- HfNiBi (F-43m): hybrid DFT (HSE06) (remark: without LO-TO splitting) highest zone-center phonon 184 cm-1
- Sn2PbSiO8 (#35): PET-OMAD-S (machine-learned potential) (remark: without LO-TO splitting) highest zone-center phonon 746 cm-1